First-principles data

Q: What does DFT-PBEsol give for monoclinic CaFe₃Si₆Sr₂ (C2/m)?
A: The Fe-site bond length averaged over the 6 nearest neighbours is 2.314 Å.